Simulation summary

[r²SCAN] Sc3In2N5 (I4/mmm) (remark: doubtful: it includes the strain energy of another functional's geometry): formation energy per atom = -1.29 eV per atom
[SevenNet-0 (machine-learned potential)] half-Heusler YPdBi (F-43m): formation energy per atom = -0.95 eV per atom
[PW91] orthorhombic Ta2MoSi6 (C222, No. 21) (remark: doubtful: it includes the strain energy of another functional's geometry): formation energy per atom = -0.41 eV per atom
[WC] rhombohedral CuFeSeTe (R3m, No. 160) (remark: doubtful: it includes the strain energy of another functional's geometry): formation energy per atom = 0.04 eV per atom
[GGA-PBEsol] tetragonal LaMnMg2 (P4/mmm, No. 123): formation energy per atom = 0.22 eV per atom
[PET-OMAD-S (machine-learned potential)] monoclinic TiNbN2 (C2/m, No. 12): formation energy per atom = -1.58 eV per atom
[LAK] tetragonal Hf2CS2 (I4/mmm, No. 139) (remark: doubtful: it includes the strain energy of another functional's geometry): formation energy per atom = -1.05 eV per atom
[PBE+D3(BJ)] trigonal Sn2S2SeTe (P3m1, No. 156): formation energy per atom = -0.17 eV per atom
[revPBE+D3(BJ)] hexagonal Rb5AuSe3 (P-62m, No. 189) (remark: doubtful: it includes the strain energy of another functional's geometry): formation energy per atom = -0.77 eV per atom
[r²SCAN] cubic LaPbAlNbO6 (F-43m, No. 216): formation energy per atom = -2.80 eV per atom
[GGA-PBEsol] In2AlP2As (P3m1): formation energy per atom = -0.27 eV per atom
[r²SCAN] YScAlN3 (P3m1): formation energy per atom = -1.69 eV per atom
[MS2] trigonal ScAlN2 (P3m1, No. 156): formation energy per atom = -1.50 eV per atom
[GGA-PBEsol] tetragonal WCrO6 (P4212, No. 90): formation energy per atom = -1.80 eV per atom
[GGA-PBE] Ni2Y (Fd-3m): formation energy per atom = -0.42 eV per atom
[WC] tetragonal GaAlAs2 (P4/mmm, No. 123): formation energy per atom = -0.15 eV per atom
[PBE+D3(BJ)] hexagonal Ga2TeSe (P-6m2, No. 187), P-6m2 chemical order, 35% hetero-pairs: formation energy per atom = -0.40 eV per atom
[LDA] monoclinic PbGeSSe (Pm, No. 6) (remark: doubtful: it includes the strain energy of another functional's geometry): formation energy per atom = -0.37 eV per atom
[GGA-PBE] orthorhombic Ti2MoVSi4 (Pmm2, No. 25): formation energy per atom = -0.39 eV per atom
[PET-OMAD-S (machine-learned potential)] Ba5Bi3 (P63/mcm): formation energy per atom = -0.91 eV per atom
[MACE-MPA-0 (machine-learned potential)] trigonal MgCdZn2O4 (P3m1, No. 156), P3m1 chemical order, 10% hetero-pairs: formation energy per atom = -1.74 eV per atom
[MACE-MPA-0 (machine-learned potential)] monoclinic TlGaSeTe (Pm, No. 6): formation energy per atom = -0.48 eV per atom
[PET-OMat-S (machine-learned potential)] Sc5YN6 (C2/m): formation energy per atom = -1.91 eV per atom
[WC] rhombohedral ScInN2 (R-3m, No. 166): formation energy per atom = -1.13 eV per atom
[GGA-PBE] trigonal RuNb4VN6 (P3m1, No. 156) (remark: doubtful: it includes the strain energy of another functional's geometry): formation energy per atom = -0.67 eV per atom
[GGA-PBE] rhombohedral TaNb2VC3 (R3m, No. 160): formation energy per atom = -0.59 eV per atom
[PET-OMat-S (machine-learned potential)] monoclinic NbAs2 (C2/m, No. 12), initial space group C2/m: formation energy per atom = -0.48 eV per atom
[GGA-PBE] orthorhombic NbCrAl (Amm2, No. 38): formation energy per atom = -0.19 eV per atom
[r²SCAN+D3(BJ)] CsTlIF2 (Imm2): formation energy per atom = -1.99 eV per atom
[r²SCAN] trigonal WMo3SSe7 (P3m1, No. 156) (remark: doubtful: it includes the strain energy of another functional's geometry): formation energy per atom = -0.74 eV per atom
[r²SCAN] cubic VPb3 (Pm-3n, No. 223) (remark: doubtful: it includes the strain energy of another functional's geometry): formation energy per atom = 0.36 eV per atom
[rVV10] tetragonal WS3 (P4/ncc, No. 130) (remark: doubtful: it includes the strain energy of another functional's geometry): formation energy per atom = -0.42 eV per atom